DFT results

compound	system	method	remark	result
H-passivated Si(100)-2×1 with each dimer atom bonded to one H	reaction Si-H* + MoO2Br2 → Si-(MoO2Br2·H)*, 1.18 nm² supercell	optB88-vdW//r2SCAN+rVV10	r2SCAN+rVV10 missed its lab check on barriers	activation barrier relative to the adsorbed state 0.76 eV; ETS − E(separated reactants) 0.20 eV
amorphous SiO2 with 4.1 OH per nm²	etch step (*O)3Si(OH) + HCl(g) → (*O)3SiCl + H2O(g) (HCl replacing OH), at a site where one Si atom starts bonded to O at 1.60, O at 1.63, O at 1.64, O at 1.64 Å, 1.45 nm² cell	HSE06-D3(BJ)//r2SCAN+rVV10	r2SCAN+rVV10 missed its lab check on barriers; one patch of a glass that a learned potential made; one site of one small amorphous model; the surface is metastable, as it has a lower form	Ea from the adsorbed state 1.11 eV; transition-state energy vs. reactants at infinite separation 0.75 eV; energy barrier of the back reaction from the adsorbed products 0.65 eV
otherwise clean Si(001)-2×1, with its top three layers of Ge	reaction Cl* + H* → HCl(g) (recombinative desorption) at the two atoms of one dimer (Ge-Cl and Ge-H), 2.36 nm² surface cell	rev-vdW-DF2//r2SCAN+rVV10	r2SCAN+rVV10 missed its lab check on barriers	activation energy barrier (Ea) 1.59 eV; reverse barrier height with respect to the products in their adsorbed state 0.06 eV